First-principles data

- ZnSnO3 (C2/m), (001) surface, 11.8 Å film: MACE-MPA-0 (machine-learned potential) surface energy 0.6 J/m²
- orthorhombic HfZr2N3 (Immm), (001)-oriented surface, 4.8 Å thin film: PET-OMat-S (machine-learned potential) surface energy 2.3 J/m²
- trigonal ordered GaP0.5As0.5 (P3m1), (11-20)-oriented surface, 3.9 Å thin film: PBE (remark: doubtful: it includes the strain energy of another functional's geometry) surface energy 0.5 J/m²
- Ga2NAs (P3m1), (11-20) surface, 5.4 Å film: PBEsol surface energy 0.4 J/m²
- monoclinic KAgO2 (P21/c), (010)-oriented surface, 7.4 Å thin film: MACE-MPA-0 (machine-learned potential) surface energy 0.5 J/m²
- cubic MgAg (Pm-3m), (110)-oriented surface, 4.6 Å thin film: MACE-MPA-0 (machine-learned potential) surface energy 0.8 J/m²
- trigonal Cd3SeTe2 (P3m1), (11-20)-oriented surface, 4.6 Å thin film: MACE-MPA-0 (machine-learned potential) surface energy 0.2 J/m²
- Pt2SSe2Te (Cm), (010) surface, 3.8 Å film: PBE surface energy 0.4 J/m²
- Zr3Al (Pm-3m), (111) surface, 10.0 Å film: r²SCAN (remark: doubtful: it includes the strain energy of another functional's geometry) surface energy 1.8 J/m²
- orthorhombic ZrTaIr2Si2 (Pmn21), (100)-oriented surface, 3.9 Å thin film: PBE surface energy 2.3 J/m²
- rock-salt ScN (Fm-3m), (001)-oriented surface, 9.0 Å thin film: SevenNet-l3i5 (machine-learned potential) surface energy 1.1 J/m²
- tetragonal Na3AsSe4 (P-421c), (100)-oriented surface, 14.8 Å thin film: PET-MAD-S 1.6+D3(BJ) (machine-learned potential) surface energy 0.4 J/m²
- rhombohedral PbCdSSe (R3m), (11-20)-oriented surface, 4.2 Å thin film: BLYP (remark: doubtful: it includes the strain energy of another functional's geometry) surface energy 0.2 J/m²
- hexagonal Mo3InTe3 (P63/m), (0001)-oriented surface, 4.6 Å thin film: PET-OMAD-S (machine-learned potential) surface energy 0.9 J/m²
- hexagonal WSi2 (P6222), (0001) surface, 8.8 Å film: PET-MAD-S 1.6 (machine-learned potential) surface energy 1.9 J/m²
- orthorhombic CoNiSi4 (Pmmn), (100)-oriented surface, 3.8 Å thin film: r²SCAN (remark: doubtful: it includes the strain energy of another functional's geometry) surface energy 1.7 J/m²